Calculated properties

otherwise H-passivated Si(001)-(2×1) surface, band of the scissor of SiH2 bonded to C and Cl (one mode per cell) at the reacting site after the step SiH2Cl2(g) → SiH2Cl* + Cl* (at the two atoms of one dimer (bare Si and bare C)), 2.4 nm² cell; rev-vdW-DF2 (remark: the product may have lower forms); wave number (harmonic): 914 cm^-1
α-cristobalite SiO2(101) with 4.9 single silanols per nm², band of the Si-O stretch of OH bonded to Hf and Si (mixed with the motion of the slab's own bonds; one mode per cell) at the reacting site before the step Hf-O-H* + SiCl4 → Hf-O-SiCl3* + HCl (earlier: HfCl4 binds at O-H and loses Cl as HCl, then H2O replaces the grafted group's Cl with OH, releasing HCl (three times)), 1.6 nm² cell; rev-vdW-DF2 (remark: such values missed their lab check in r2SCAN+rVV10); wave number (harmonic): 835 cm^-1
β-Si3N4(0001) with 6.0 NH2 and 6.0 NH per nm², band of the bend of NH bonded to Hf and Si (one mode per cell) at the reacting site after the step N-H* + Hf(MeCp)2Me(OMe) → N-Hf(MeCp)2(OMe)* + CH4, 1.5 nm² cell; r2SCAN+rVV10 (remark: such values missed their lab check in r2SCAN+rVV10; the product may have lower forms); wave number (harmonic): 1096 cm^-1